Simulation summary

HSE06 gives the monoclinic Ga₂Co₄Ca₃(010) surface [C2/m, #12] (8.2 Å thick film) (remark: doubtful) a workfunction of 3.24 eV.

HISS gives the (100) surface of NaAg2AsO4 [I-42m] (4.9 Å film) an electron affinity of 3.14 eV.

AM05 predicts that F substituting for O (1-fold site) in SrCaS2O8 [P-3m1] (1 in 24) (remark: doubtful: it includes the strain energy of another functional's geometry) has a ΔE_sub of 1.21 eV.

optPBE-vdW gives tetragonal GaPd₂Y₂ [P4/mbm, #127] a DOS within ~0.4 eV of E_F of 0.615 states/eV per atom.

r²SCAN+D3(BJ)-ATM gives tetragonal Al₄CuIr₃ [P4/mmm, #123] a DOS within ~0.4 eV of E_F of 0.184 states/eV per atom.

HISS predicts that the hexagonal Ru₅Mo₃(11-20) surface [P-6m2, #187] (4.1 Å thick film) (remark: doubtful: it includes the strain energy of another functional's geometry) has a surface formation energy of 2.95 J/m².

r2SCAN predicts that the orthorhombic GaCa₂Si(010) surface [Amm2, #38] (13.2 Å thick film) has a workfunction of 3.38 eV.

LDA predicts that Cl_O in spinel VMg₂O₄ (6.25% Cl doping) has a DOS within ~0.4 eV of E_F of 0.380 states/eV per atom, a spin polarization ratio near the Fermi energy of 97.82 %, a net magnetic moment of the simulation cell (spin only) of 5 Bohr magnetons and a highest spin moment of any atom of 1.628 Bohr magnetons.

r2SCAN predicts that a neutral Ir vacancy (site 2 of 3) in Ir5GaAl4 [P4/mmm] (40-atom cell) has an average outward relaxation of the first-neighbor shell around the defect of -0.126 Å and a greatest distance moved by any host atom of 0.126 Å.

PBEsol predicts that a (100) surface slab of Pt₂MgCa₂ (approximately 9 Å thick) has a workfunction of 3.30 eV.

r²SCAN+rVV10 gives neutral V_B (site 1 of 2) in monoclinic In₂B₂PAs₃ [Cm, #8] (32 atoms per supercell, pure elements as reference) an energy of formation of -1.18 eV.

HSE06 predicts that the cubic AlRhRuSi(110) surface [F-43m, #216] (6.2 Å thick film) has a DOS within ~0.2 eV of E_F of 0.342 states/eV per atom.

HSE06 predicts that Cr_Fe in tetragonal FeGe₂ (iron digermanide) [I4/mcm, #140] (sublattice concentration 1/8) (remark: doubtful) has a ΔE_sub of 0.34 eV.

PBEsol predicts that neutral V_O (site 4 of 4) in orthorhombic Ti₂WNbO₈ [Cmm2, #35] (24-atom host supercell) has a DOS within ~0.4 eV of E_F of 0.406 states/eV per atom.

HSE12s gives the hexagonal AuCaAs(11-20) surface [P-6m2, #187] (6.5 Å thick film) a computed band-gap energy of 0.00 eV.

RS-DDH gives trigonal ZnS (zinc sulfide) [P3m1, #156] a computed largest energy gap near the Fermi level of 3.644 eV and a computed energy separation between the highest filled and lowest empty states of 3.644 eV. In the lab, ZnS (phase not stated) shows a band gap of 3.68 eV (300 K, direct).